Simulation summary

AgCuAl$_{4}$ (P4/mmm), in the AgCuGa$_{4}$ lattice
functional: r2SCAN+D3(BJ)
near-Fermi-level density of states (DOS, window half-width ≈ 0.2 eV): 0.229 states/eV per atom

CdHg4S3Te2 (R3m)
functional: r2SCAN
ΔH$_{f}$: -0.2 eV/atom

Ag$_{2}$In$_{2}$S$_{3}$Se (C2)
functional: MS0
directionally averaged hole effective mass (harmonic mean): 0.320 mₑ

Sc2InN3 (Immm), +0.8% biaxial strain in the (010) plane
functional: HSE06
theoretical direct band gap: 2.836 eV

La4Au2Zn5Ag (Fmm2)
functional: rMS-RPBEl
near-Fermi-level density of states (DOS, window half-width ≈ 0.4 eV): 0.813 states/eV per atom

Ti$_{6}$Al$_{2}$C (P4/mmm)
functional: r2SCAN
ΔH$_{f}$: -0.5 eV/atom

Lu$_{2}$PtPd (Fm-3m)
functional: PET-OMAD-S (machine-learned potential)
ΔH$_{f}$: -1.1 eV/atom

Sc$_{2}$RhZn (P4/mmm)
functional: HSE06
near-Fermi-level density of states (DOS, window half-width ≈ 0.2 eV): 0.299 states/eV per atom